Computed values

At the r²SCAN on HSE06 geometries level, the B_Si–In_Si complex in diamond cubic elemental silicon (charge -1, spin 1/2, about C3v symmetry, nucleus: Si with 4 Si at 2.36 Å, 6.33 Å from the atom with the most spin, mean of 3 alike) (remark: the isotropic part lacks core polarization) shows an isotropic HFCC of ²⁹Si of -3.61 MHz and an anisotropic ²⁹Si hyperfine constant b (A∥ = a + 2b) of -1.45 MHz.
At the r²SCAN on HSE06 geometries level, the O_C–H_i complex in 4H-carborundum (space group #186) (4H polytype, charge 0, spin 1/2, on the quasi-cubic site of C, about C1 symmetry, nucleus: Si with 4 C at 1.88 to 1.89 Å, 2.96 Å from the atom with the most spin) (remark: this charge is never the stable one; rough, as it's sensitive to the k-mesh; the isotropic part lacks core polarization) shows an isotropic HFCC of ²⁹Si of -20.2 MHz and an anisotropic ²⁹Si hyperfine constant b (A∥ = a + 2b) of -2.25 MHz.
At the HSE06 hybrid DFT level, Sb on Si's site in alpha-quartz SiO2 (space group P3221) (charge 0, spin 1/2, about C1 symmetry, nucleus: Si with 4 O at 1.60 to 1.63 Å, 3.08 Å from the atom with the most spin) (remark: the isotropic part lacks core polarization) shows an isotropic HFCC of ²⁹Si of 10.3 MHz and an anisotropic ²⁹Si hyperfine constant b (A∥ = a + 2b) of -0.62 MHz.
According to PBEsol on HSE06 geometries, the N_Si defect in beta-trisilicon tetranitride (charge -2, spin 1/2, about C1 symmetry, nucleus: Si with 4 N at 1.71 to 1.74 Å, 2.52 Å from the atom with the most spin) (remark: the isotropic part lacks core polarization) has an isotropic HFCC of ²⁹Si of -49.7 MHz and an anisotropic ²⁹Si hyperfine constant b (A∥ = a + 2b) of -3.32 MHz.